Be2Al2Si2P5N (#1), -2.4% uniaxial strain along [100]; M08-HX; calculated minimum vertical band gap: 4.047 eV
CuCd2GaSe4 (#82); DD-r2SCANH; calculated minimum vertical band gap: 1.251 eV